First-principles data

[rev-vdW-DF2] the reaction HCOOH* → HCOO* + H* on Ir(211) precovered with 1.6 (MeCp) per nm², 1.82 nm² cell (remark: not checked against measurements): reaction energy relative to isolated adsorbed species, without coadsorbate interactions = -1.22 eV
[rev-vdW-DF2] reaction AlH(dmap)* → Al(dmap)* + H* on Al/Cu-terminated η2-CuAl(001) (axes b < c < a), dmap: 1-dimethylamino-2-propoxide (remark: this method puts whole depositions too far uphill): reaction energy relative to isolated adsorbed species, without coadsorbate interactions = 0.29 eV
[r2SCAN+rVV10//rev-vdW-DF2] CH₃OH(ads) → CH₂OH(ads) + H(ads) on Ru(0001) with 1.3 nm⁻² of preadsorbed hexafluoroacetylacetonate, 1.59 nm² cell, hfac: hexafluoroacetylacetonate (remark: not checked against measurements): reaction energy relative to isolated adsorbed species, without coadsorbate interactions = -0.25 eV
[RPBE//r2SCAN+rVV10] bare Co(0001), reaction SiHMe3 → SiMe3* + H* (dissociative adsorption), 0.84 nm² cell (remark: not checked against measurements): E_rxn (product vs. separated reactants) = -0.11 eV, reaction energy relative to the separated reactants, product at the best site found = -0.21 eV
[optB88-vdW//rev-vdW-DF2] scission of surface-bound CHCO into surface-bound CH and CO on Rh(100) (remark: not checked against measurements): reaction energy relative to isolated adsorbed species, without coadsorbate interactions = -1.17 eV
[optB88-vdW//rev-vdW-DF2] dissociative step Si₂H₆* → 2 SiH₃* on the Si-terminated TaSi₂(101̄2) slab precovered to 6.5 I nm⁻², supercell area of 1.53 nm² (remark: not checked against measurements; the surface itself rearranges; an adsorbed state may be short-lived; the layer rearranges into a higher form than its reference, and a lower one may exist; the search may have missed a lower arrangement of the layer): reaction energy relative to isolated adsorbed species, without coadsorbate interactions = 1.73 eV
[r2SCAN+rVV10//rev-vdW-DF2] the reaction SiCl2N(C(CH3)(NCH3))(CH3)* → Me-amd* + SiCl2* on Co/Si-terminated CoSi2(110), Me-amd: N,N'-dimethylacetamidinate (remark: not checked against measurements): reaction energy relative to isolated adsorbed species, without coadsorbate interactions = 0.13 eV
[HSE06-D3(BJ)//r2SCAN+rVV10] otherwise bare Si₀.₅Ge₀.₅(001)-2×1 surface, biaxially strained by −2.0% to match the in-plane lattice of Si, reaction SiH2CH3* → SiH2* + CH3* (decomposition of an adsorbed fragment; the group's CH3 moves to a surface Si atom that is two bonds from its site, and its Si atom bonds to a surface Ge atom that is two bonds from its site) at the two atoms of one dimer (Si-SiH2CH3 and Si-H), 2.36 nm² supercell (remark: not checked against measurements; a state with two lone dangling bonds may have a lower, spin-polarized form; one random arrangement of the alloy; the reference surface relaxed to a lower form): E_rxn = 0.02 eV
[RPBE//r2SCAN+rVV10] α-quartz SiO2(10-10) with 7.6 vicinal silanols per nm², etch step (*O)3SiF + HF(g) + NH3(g) → (*O)2SiF2 + *OH + NH3(g) (HF breaking the Si-O back bond, with NH3 as the proton's relay), 1.31 nm² cell (remark: not checked against measurements; the reference surface relaxed to a lower form): reaction energy from separated reactants to separated products = 0.77 eV, overall reaction energy at the best site identified (reactants and products both separated) = -0.09 eV, energy change on forming the adsorbed products from the separated reactants = 0.75 eV
[optB88-vdW//rev-vdW-DF2] cleavage of hydrogen from surface-bound Ni(C₂H₅)Cl, with Ni(C₂H₄)Cl and H both staying adsorbed, on NiAl(100) terminated by aluminum (remark: this method puts whole depositions too far uphill): reaction energy relative to isolated adsorbed species, without coadsorbate interactions = -0.37 eV
[RPBE//r2SCAN+rVV10] α-AlF3(01-12) at its sixfold site, ligand transfer F* + AlCl(CH3)2 → Cl* + AlF(CH3)2, which hands Cl to a top Al atom (originally bonded to 6 F; already with 2 Cl in place of as many F), 1.92 nm² cell (remark: not checked against measurements; the ligand ends on another atom): reaction energy from the separated reactants to the separated products = 0.24 eV
[rev-vdW-DF2] surface reaction cyclo[CH(CH₂CH₃)CH₂CH₂CH₂CH₂]* → cyclo[C(CH₂CH₃)CH₂CH₂CH₂CH₂]* + H* over the Al-terminated (101̄1) plane of Ni₂Al₃ (remark: not checked against measurements): reaction energy relative to isolated adsorbed species, without coadsorbate interactions = -0.24 eV
[rev-vdW-DF2 on r2SCAN+rVV10 geometries] organosilicate glass (SiCOH) with one methyl group to each Si (modelled as Si22C22O33H66), reaction Si-CH3 + CH3OH → Si-OCH3 + CH4 of one molecule with one Si-CH3 bond, at one 1.84 Å bond picked as typical, with the attacked Si bonded to 3 O and 1 C, and the leaving C to 3 H and 1 Si at angles of 110°, 111° and 113° to the bond (remark: the same calculation in r2SCAN+rVV10 missed its lab check on reaction energies; the glass is a bond-switching model): E(reacted glass) + E(gas-phase by-product) − E(pristine glass) − E(gas-phase reactant) = -1.14 eV
[RPBE//rev-vdW-DF2] reaction Hf(N(CH3)2)2Cp(NH)* → Hf(HN(CH3)2)(N(CH3)2)CpN* on Hf/N-terminated HfN(100) (remark: this method puts whole depositions too far uphill): reaction energy relative to isolated adsorbed species, without coadsorbate interactions = 0.97 eV
[r2SCAN+rVV10] clean TiN(100), etch step *NH2 + *NH → *N + NH3(g) (NH3 forming from NH2 and a neighbouring NH; once the site has reacted with 3 HBr), 1.16 nm² supercell (remark: not checked against measurements; other bonds change too; the initial surface may have a lower form; the reference surface relaxed to a lower form): reaction energy to the separated products, at the best site found = 0.09 eV
[rev-vdW-DF2] the reaction Zr(CH3C(CH2)CH3)I3* → ZrI3* + CH3C(CH2)CH3* on Al-terminated D023-ZrAl3(110) (remark: this method puts whole depositions too far uphill): reaction energy relative to isolated adsorbed species, without coadsorbate interactions = 0.26 eV
[r2SCAN+rVV10] non-crystalline TiSi₂O₆, reaction Ti-O + NH3 → Ti-NH2 + H-O of one molecule with one Ti-O bond, r(Ti–O) = 1.82 Å, θ(Ti–O–Si) = 140°, one bond selected for low ETS, attacked Ti CN = 6 (O), leaving O CN = 1 (Si) + 1 (Ti) (remark: this method missed its lab check on reaction energies; a learned potential made the glass; other bonds change too; the search is unsure in glasses with a metal; the attacked bond doesn't fully break): reaction energy relative to the gas-phase molecule and the pristine glass (negative = exothermic) = -0.58 eV
[RPBE//rev-vdW-DF2] Si₃H₈* splitting into SiH₃SiH₂* and SiH₃* on the (112) facet of tetragonal WSi₂, Si-terminated, with 14.5 Si per nm² preadsorbed, supercell area of 1.24 nm² (remark: not checked against measurements; the surface itself rearranges; the layer rearranges into a lower form than its reference; an adsorbed state may be short-lived; the search may have missed a lower arrangement of the layer): reaction energy relative to isolated adsorbed species, without coadsorbate interactions = -1.31 eV
[r2SCAN+rVV10] Ge(111), with one H on each top Ge atom, etch step (*Ge)SiI3 + I(g) → *Ge• + SiI4(g) (I• breaking the last Si-Ge back bond, from the Si side), 1.25 nm² cell (remark: not checked against measurements; its electronic state is in doubt; without the halogen atom's spin-orbit coupling): reaction energy from the separated reactants to the separated products = -0.30 eV, energy of the adsorbed product state with respect to the separated reactants = -0.71 eV
[RPBE//r2SCAN+rVV10] β-Si₃N₄(0001) functionalized with 6.0 NH₂ and 6.0 NH per square nanometer, reaction N-H* + N-Si(NH2)3* → (N)2Si(NH2)2* + NH3 (condensation; following N-H* + SiCl4 → N-SiCl3* + HCl and then N-SiCl3* + NH3 → N-SiCl2(NH2)* + HCl and then N-SiCl2(NH2)* + NH3 → N-SiCl(NH2)2* + HCl and then N-SiCl(NH2)2* + NH3 → N-Si(NH2)3* + HCl; the grafted Si is bonded to one NH of the surface), cell area 1.50 nm² (remark: not checked against measurements; the by-product is still bonded): reaction energy to the adsorbed products, before desorption = 2.24 eV
[RPBE//rev-vdW-DF2] reaction RuCl₂(CO)₃* + H* → RuCl(CO)₃* + HCl* on the Al/Ru-terminated RuAl(110) surface (remark: this method puts whole depositions too far uphill): reaction energy relative to isolated adsorbed species, without coadsorbate interactions = 0.97 eV
[PBE0-D3(BJ) on r2SCAN+rVV10 geometries] p-OSG (SiCOH) with 2 CH3 per 3 Si (cell composition Si₂₇C₁₈O₄₅H₅₄), reaction Si-CH3 + H2S → Si-SH + CH4 of one molecule with one Si-CH3 bond, at one 1.84 Å bond picked as typical, with the attacked Si bonded to O at 1.62, O at 1.62, O at 1.64 and C at 1.84 Å, and the leaving C to H at 1.09, H at 1.09, H at 1.09 and Si at 1.84 Å at angles of 111°, 111° and 111° to the bond (remark: the same calculation in r2SCAN+rVV10 missed its lab check on reaction energies; the glass is a bond-switching model): E(reacted glass) + E(gas-phase by-product) − E(pristine glass) − E(gas-phase reactant) = -0.62 eV
[HSE06-D3(BJ)//r2SCAN+rVV10] NH₂/H-terminated Si(100)-(2×1) (one of each per dimer, all NH₂ on one side of the row), etch step (*Si)2(*SiH)Si(NH2) + HCl(g) → (*Si)2(*SiH)SiCl + NH3(g) (HCl replacing NH2), cell area 1.18 nm² (remark: not checked against measurements): reaction energy from separated reactants to separated products = -0.74 eV, energy change on forming the adsorbed products from the separated reactants = -1.00 eV, energy required to desorb the volatile reaction product = 0.27 eV
[rev-vdW-DF2//r2SCAN+rVV10] (0001) surface of rhenium carrying 1.0 Cl per nm² on the terrace, etch step *ReO3 + *Cl → ReO3Cl(g) (the Re is an adatom, and takes Cl from the terrace), 1.05 nm² supercell (remark: not checked against measurements): energy change of reaction through to fully separated products = 3.87 eV, reaction energy to the most stable adsorbed product state found = 0.98 eV, energy cost of releasing the gaseous product from its lowest adsorbed form found = 2.89 eV